First-principles data

Calculations on Cs3K3MnCl8 [R-3m] with r²SCAN+U+rVV10 yield a fully spin-polarised energy range at the top of the valence band of 0.91 eV and an energy of the other spin channel's band edge above the conduction band minimum of 0.20 eV.